Computed values

TiAlTa2C4 [P2/m], neutral Ti-on-Al antisite, 32-atom cell
functional: rev-vdW-DF2
mean density of states in a window of roughly ±0.4 eV centred on EF: 0.246 states/eV per atom

TiIr4Zn2Ga [P4/mmm]
functional: r²SCAN
mean density of states in a window of roughly ±0.4 eV centred on EF: 0.190 states/eV per atom

GaPtSc [P-6m2, #187], Mg replacing Sc, site fraction 1/12
functional: r²SCAN
mean density of states in a window of roughly ±0.4 eV centred on EF: 0.534 states/eV per atom

AuRh3Y2 [R-3m, #166]
functional: r²SCAN
mean density of states in a window of roughly ±0.4 eV centred on EF: 0.739 states/eV per atom

VNiSi [P3m1], In substituting for Si (next to 4 Ni), 1 in 12
functional: GGA-PBEsol
mean density of states in a window of roughly ±0.4 eV centred on EF: 0.716 states/eV per atom
spin polarization ratio near the Fermi energy: -2.43 %

Al7Cu3Ni4 [Amm2, #38], Zn replacing Ni (site 3 of 4), dopant: Zn, 25%
functional: DFT-LDA
mean density of states in a window of roughly ±0.4 eV centred on EF: 0.300 states/eV per atom

Al4Ni2RhIr [P4/mmm, #123], Fe replacing Ni, site fraction 1/8
functional: GGA-PBEsol
mean density of states in a window of roughly ±0.4 eV centred on EF: 0.401 states/eV per atom
spin polarization ratio near the Fermi energy: 1.31 %
net spin magnetic moment per cell: 0.591 μB
highest spin moment of any atom: 0.521 μB

InAgAu [I4mm, #107]
functional: WC
mean density of states in a window of roughly ±0.4 eV centred on EF: 0.279 states/eV per atom

Ga4V2Mg [I4/mmm, #139], neutral missing Ga atom, 28-atom supercell
functional: optB88-vdW
mean density of states in a window of roughly ±0.4 eV centred on EF: 0.641 states/eV per atom

Ru2CaC2 [I4/mmm, #139], neutral missing Ca atom, 25-atom supercell
functional: GGA-PBEsol
mean density of states in a window of roughly ±0.4 eV centred on EF: 0.425 states/eV per atom

GaRu2P [P4/mmm, #123], neutral missing Ru atom, 32-atom supercell
functional: HSE
remark: doubtful: the average over energy may be far from the value at the Fermi level itself, and can even change the other way
mean density of states in a window of roughly ±0.4 eV centred on EF: 0.218 states/eV per atom

TiAl3 [Fmmm]
functional: r²SCAN
mean density of states in a window of roughly ±0.4 eV centred on EF: 0.429 states/eV per atom

Hf2ZrNi4Si4 [C2/m], neutral Hf vacancy, 33-atom cell
functional: HSE
mean density of states in a window of roughly ±0.4 eV centred on EF: 0.334 states/eV per atom

Ir5Sr2Ge4 [Fmmm, #69]
functional: DFT-LDA
mean density of states in a window of roughly ±0.4 eV centred on EF: 0.358 states/eV per atom

Hf8Ni3Ge [P422]
functional: GGA-PBEsol
remark: doubtful
mean density of states in a window of roughly ±0.4 eV centred on EF: 1.132 states/eV per atom

Ba2SrCa [F-43m], Sc substituting for Ca, 1 in 8
functional: GGA-PBEsol
mean density of states in a window of roughly ±0.4 eV centred on EF: 1.457 states/eV per atom